Computed values

clean monoclinic ZrO<sub>2</sub>(-111), reaction InMe3 → InMe2* + Me* (dissociative adsorption), in-plane supercell area of 1.33 nm² by rev-vdW-DF2//r2SCAN+rVV10 (remark: r2SCAN+rVV10 missed its lab check on barriers; the saddle may be that of another motion) -> E<sub>act</sub> (adsorbed reactants → TS) 0.29 eV, TS energy relative to isolated reactants -0.89 eV, activation energy of the backward reaction 0.10 eV
amorphous hydrogenated silicon carbide (a-SiC:H) containing 42 at.% hydrogen (Si<sub>40</sub>C<sub>44</sub>H<sub>60</sub> model), reaction Si-CH3 + HBr → Si-Br + CH4 of one molecule with one Si-CH3 bond, one 1.89 Å bond taken as a low-product site, its attacked Si bound to 4 C and its leaving C bound to 3 H and 1 Si at 104°, 109° and 122° to the bond by transition-state theory on r2SCAN+rVV10 (remark: not checked against measurements; the glass is a bond-switching model; the highest of 2 saddles; a higher saddle may lie on the way; no tunnelling or back reaction) -> log₁₀ A (pre-exponential factor A in s⁻¹, with zero-point correction, 900 °C) 12.2
hexagonal GaN, complex formed by interstitial Li and Li replacing Ga, charge 0, spin 1/2, about Cs symmetry, nucleus: Li with 4 N at 1.85 to 2.29 Å, 1 Li at 2.03 Å and 3 Ga at 2.47 to 2.58 Å, part of the defect, 3.11 Å from the atom with the most spin by r2SCAN on HSE06 geometries -> ⁷Li Fermi contact coupling A<sub>iso</sub> 5.77 MHz, anisotropic ⁷Li hyperfine constant b (A∥ = a + 2b) 0.49 MHz, e²qQ/h for ⁷Li -0.40 MHz, N↑ − N↓ in the atom's Voronoi cell 0.000 electrons
aqueous cleavage of the Si-Ge bond of SiH-Ge at a corner of a ten-atom cage cut from silicon and capped with H, as on a (111) face, with Si elsewhere (a cluster model of SiGe) by F⁻, 3 additional explicit water molecules, 1 M etchant, associative mechanism by ωB97M-V/C-PCM//B3LYP-D4 (remark: this method missed its lab check; no saddle was found, so a constrained structure stands in for it) -> Gibbs free energy of TS2 (Si–Ge bond cleavage) relative to the separated reactants at 25 °C 75.2 kJ/mol, ΔG‡ for Si-O bond formation via TS3 measured from the separated reactants at 25 °C 74.3 kJ/mol